MgNiO3 [Pnma], (001) surface, 4.9 Å film | DFT-LDA | ionization potential (IP) 6.34 eV
BeAg2I4 [I-42m], (101) surface, 11.2 Å film | r2SCAN meta-GGA | ionization potential (IP) 6.32 eV